compound, symmetry, theory, remark, effective mass of electrons [m₀]
NaInTiF6, P312, r2SCAN meta-GGA, doubtful, 5.85
ordered Mg0.4Cd0.4Zn0.2S, Imm2, r2SCAN meta-GGA, -, 0.22
Cd4RbP2As, R-3m, r2SCAN meta-GGA, doubtful: the gap is so narrow that the bands may be inverted, 0.04
ordered Mg0.8Zn0.2S0.6Se0.4, Cm, BLYP, -, 0.22
PbRhNb, F-43m, r2SCAN meta-GGA, -, 0.23
La2Zr2O5Te2, I4/mmm, r2SCAN+rVV10, -, 0.79
PtMgO3, Cmcm, DFT-LDA, -, 1.20
CaTlSbBr6, P312, r2SCAN meta-GGA, doubtful, 1.12
Pb7SSe5Te, R3m, DFT (PBEsol), doubtful: the gap is so narrow that the bands may be inverted, 0.11
Ga4AlP2Bi2Sb, Cm, HSE06 hybrid DFT, -, 0.03
In2ZnS2Te2, P1, optB86b-vdW, -, 0.13
HgPb5Se3Te3, P3m1, DFT-LDA, doubtful: the gap is so narrow that the bands may be inverted, 0.14
Ga2Al3NPAs3, Cm, DFT (PBEsol), -, 0.09
AuNaRb3ICl2, Pm, r2SCAN meta-GGA, doubtful, 0.69
Cu3AuO2, P2, LDA+U, -, 0.74
PtAgKF6, P312, rev-vdW-DF2, doubtful, 4.42
SbGa3Se4TeS, Cm, r2SCAN meta-GGA, -, 0.51
HfLi2I6, R-3, r2SCAN meta-GGA, -, 1.58
GaPSe4, P-42c, r2SCAN+D3(BJ), -, 0.74
InYN2, I4_1/amd, r2SCAN meta-GGA, -, 0.20
ordered Hg0.5Zn0.5S, Pmn2_1, DFT-LDA, -, 0.07
ordered ZnSe0.125Te0.875, P-4m2, DFT (PBEsol), -, 0.09
K2ScSbTeS3, Pm, r2SCAN meta-GGA, -, 0.45
ordered PbS0.25Se0.5Te0.25, C2/m, DFT (PBEsol), doubtful, 0.11